Calculated properties

| Compound | Symmetry | Theory | Result |
|---|---|---|---|
| Nb2PtBe2 | P4/mbm | DFT-r2SCAN | electric field gradient Vzz at Nb -5.94 ×10²¹ V/m²; η of the EFG at Nb 0.56; magnitude of e²qQ/h at the Nb site 46.0 MHz; frequency of the uppermost Nb NQR line 7.46 MHz; electric field gradient Vzz at Be 0.03 ×10²¹ V/m² |
| Sr3AsP2 | P-62m | r²SCAN+rVV10 | electric field gradient Vzz at As 29.3 ×10²¹ V/m²; η of the EFG at As 0.00; magnitude of e²qQ/h at the As site 221 MHz; frequency of the uppermost As NQR line 110 MHz; electric field gradient Vzz at P 12.6 ×10²¹ V/m²; η of the EFG at P 0.00 |
| orthorhombic V2CrGe6 | C222, orthorhombic | DFT-r2SCAN | electric field gradient Vzz at V 0.77 ×10²¹ V/m²; η of the EFG at V 0.26; magnitude of e²qQ/h at the V site 0.964 MHz; frequency of the uppermost V NQR line 0.205 MHz; electric field gradient Vzz at Cr 0.52 ×10²¹ V/m²; η of the EFG at Cr 0.85 |
| hexagonal Sc3RhAl3Sn2 | P-62m, hexagonal | DFT-r2SCAN | electric field gradient Vzz at Al -2.64 ×10²¹ V/m²; η of the EFG at Al 0.21; magnitude of e²qQ/h at the Al site 9.37 MHz; frequency of the uppermost Al NQR line 2.79 MHz; electric field gradient Vzz at Sn -9.96 ×10²¹ V/m²; η of the EFG at Sn 0.00 |